crystal; case; theory; remark; distance from Cl to the nearest surface Mo atom [angstrom]; longest Cl–Mo bond length to the surface [angstrom]; height h above the top non-H atom of the adsorbate-free slab [angstrom]
bare Mo(110); "Cl atom (bonded to 3 Mo of the surface; one of 3 alike) of reacted MoOCl4 (split into ClMoO (on Mo) and 3 × Cl (on Mo)), coverage 0.89 per nm²"; r2SCAN+rVV10; other products may be lower; 2.51; 2.60; 2.0